Calculated properties

Task: estimate the r²SCAN result for Er3Si5 on Si(111), with segregated W.
Answer: specific interface energy γ_i 0.98 J/m²

Q: What does r²SCAN give for a Sc2Sb contact on 3C-SiC(100)?
A: The specific interface energy γ_i is 0.89 J/m².